DFT results

Calculations on Mo on S's site in free-standing monolayer MoS2 (2H) under 4% biaxial tension with rev-vdW-DF2 yield a ground-state charge for electron chemical potential at midgap of 0.00 e.

With ωB97X-D3(BJ), we obtain for gaseous AsH2(OH)⁺ (doublet, cation of: hydroxyarsine) a center-to-ligand As-H separation of 1.509 Å, an As–O separation of 1.708 Å, a θ(H–As–H) of 112 deg, a minimum H-As-O angle of 102 deg and a maximum bond angle θ(H-As-O) of 110 deg.

Calculations on a full inhibitor layer of (dimethylamino)trimethylsilane (bound by SiMe3(NMe2) + H* → SiC3H9* + C2H7N) on OH-covered wurtzite CoO(0001) (5.7 bridging OH/nm²) as a model for the native oxide on Co (1.40 nm² cell, 2.8 molecules per nm²) with r2SCAN+rVV10 (remark: this layer may not form) yield a diameter of the largest gap after removing the most weakly bound molecule of 5.4 Å, a θ$_{vdW}$ of 0.92, a maximum gap diameter, d$_{max}$ of 0.7 Å and a mean z$_{top}$ of the molecules above the surface of 3.5 Å.

Calculations on Mo(CO)6 adsorbed on a full inhibitor layer of 1,2,4-triazole (bound by triazole + OH* → C2H2N3* + H2O; 2.7 per nm²), less one molecule per cell, on a-Al$_{2}$O$_{3}$ slab with 7.2 surface OH per nm² (1.11 nm² cell, gas at 10 Pa) with transition-state theory on r2SCAN+rVV10 (remark: not checked against measurements; one patch of a glass that a learned potential made; the slab has a lower form; with estimated vibrations) yield a log10 of the equilibrium site occupancy (fraction of sites) by the intact molecule at 250 °C, neglecting reactions of -7.1.

Calculations on the reaction NH3(g) → NH2* + H* (dissociative adsorption) at neighbouring atoms of two dimers in one row (bare Si and bare Si) on clean Si(001)-(2×1) surface (2.36 nm² cell) with r2SCAN+rVV10 yield a ZPE contribution to the surface reaction barrier E$_{a}$, referenced to the adsorbed reactant of -0.20 eV, a difference in zero-point energy between the transition state and the separated reactants of -0.04 eV and a ZPE(adsorbed state before reaction) − ZPE(separated reactants) of 0.15 eV.

With LDA, we obtain for wurtzite Al0.75Sc0.25N with O on 6.25% of the anion sites and compensating vacancies on 2.08% of the cation sites ((0001) film at +1% biaxial strain, one quasi-random Al35Sc12N45O3 cell, single domain) (remark: the same calculation in r2SCAN+rVV10 missed its lab check) a piezoelectric strain coefficient d$_{33}$,f of a clamped thin film, normal to the film plane of 12.27 pm/V.

With harmonic transition-state theory on optB88-vdW//rev-vdW-DF2, we obtain for the surface reaction MoO$_{2}$Br(ads) → MoOBr(ads) + O(ads) on the Mo/N-terminated (001) plane of β-Mo$_{2}$N (remark: the same calculation in rev-vdW-DF2 missed its lab check on barriers) a log10(k$_{f}$/s⁻¹) at 200 °C of 2.6, a log10(k$_{f}$/s⁻¹) at 300 °C of 4.5, a log10(k$_{f}$/s⁻¹) at 400 °C of 5.8 and a log10(k$_{rev}$/s⁻¹) at 300 °C, per site at unit coverages of 6.4.

Calculations on gas-phase negative ion formation via e⁻ + VF$_{4}$ → VF$_{3}$⁻ + F with r2SCAN-D4//ωB97X-D3(BJ) (remark: not checked against measurements; a structure keeps a stray imaginary mode) yield a thermochemical reaction threshold ΔE(0 K) of 3.53 eV.

Calculations on the aqueous cleavage of the Zn-O bond of Zn(OH)(H2O)2-OZn(OH)(H2O)2 (a cluster model of an oxide of In, Ga, Zn or Sn, such as IGZO or ITO) by HCl (3 further explicit waters, etchant at 1 mol/L, its parts already together, a path on which the metal first binds the new group) with ωB97M-V/SMD//B3LYP-D4 (remark: this method missed its lab check; includes the metal's uptake of water; the metal may hold too few waters; forms with a further bridge, which can be much lower, were left out) yield an electronic energy of the pre-reaction complex with respect to the separated reactants of -134.1 kJ mol⁻¹, an electronic energy of the first transition state relative to the separated reactants (Zn-Cl forms and Zn-O breaks) of -120.1 kJ/mol, an electronic energy of the intermediate (bond intact, new non-water ligand on the metal) relative to separated reactants of -164.0 kJ mol⁻¹, an electronic energy of the second transition state relative to the separated reactants (Zn-O forms and Zn-O breaks) of -112.7 kJ/mol and an electronic energy of the exit-channel complex relative to the separated-reactant asymptote of -143.1 kJ mol⁻¹.

Calculations on an intermediate of the gas-phase ligand exchange Al(CH3CH(CH3)O)(CH3)2 + AlCl3 → Al(CH3CH(CH3)O)(CH3)Cl + Al(CH3)Cl2 (singlet, with both the old and the new bonds) with PW6B95-D3(BJ)//ωB97X-D3(BJ) (remark: not checked against measurements) yield a H − H(separated reactants) at 298 K of -122.0 kJ mol⁻¹.

With CCSD(T)//ωB97X-D3(BJ), we obtain for the gas-phase DEA reaction e⁻ + TaS → Ta + S⁻ (remark: not checked against measurements; some of this molecule's thresholds have a large triples correction; includes a large, rough spin-orbit shift; a ground state's spin is unsure; an atom's spin-orbit lowering may be too small) a thermochemical reaction threshold ΔE(0 K) of 3.45 eV.

Calculations on the etch step (*N)2(*NH)SiF + H2O(g) → (*N)2SiF(OH)···*NH2 (H2O adding across the Si-N back bond (to *NH); biaxially strained by -4%) on β-Si$_{3}$N$_{4}$(0001) with a mixed termination of 6.0 NH$_{2}$ nm⁻² and 6.0 NH nm⁻² (1.38 nm² cell) with r2SCAN+rVV10 yield a Si–O distance of the newly created bond at the product geometry of 1.73 Å and a N–H distance of the newly created bond at the product geometry of 1.03 Å.